Simulation summary

crystal, space group, system, method, computed band gap [eV], measured
monoclinic BiGeSbTe₄, P2₁/m, -, GLLB-SC, 0.72, "BiGeSbTe4 (trigonal, R-3m): band gap 0.2 eV"
tetragonal LuNbO₄, I4₁/amd, "(110) face, 5.0 Å film", HSE06@PBE, 5.51, -
NiRuSi₂, -, "(110) slab, about 8 Å thick", DFT-PBE, 0.00, -
trigonal HfSTe, P3m1, "2D sheet, 2 layers", PBE+D3(BJ), 0.00, -
4H-Ag, -, "(0001) face, 11.7 Å film", DFT-r2SCAN, 0.00, "bulk Ag (Fm-3m): band gap 0 eV (a metal, no gap)"
rhombohedral AgO₃Ta, R3̄c, "(112̄0) face, 11.0 Å film", DFT-PBEsol, 1.85, -
monoclinic Ga₈LaNa, C2/m, "(010) face, 8.9 Å film", DFT-PBE, 0.00, -
monoclinic SSe, P2, -, B3LYP, 2.13, -